Formula & Case & Method & Remark & Si 2p ΔBE due to the defect (initial state, single atom, r = 4.2 Å from the defect centre) [eV] \\
\hline
nitrided SiO2 on Si(110) & Si dangling bond (backed by three Si, a centre of the Pb family) (charge +1; 1.3 Å into the Si from the interface; nearest its centre are Si at 0.0 Å, Si at 2.3 Å and Si at 2.3 Å) in a stack & PBEsol on HSE06 geometries & atoms' shifts narrowly missed their lab check; one small model of the interface & 0.30 \\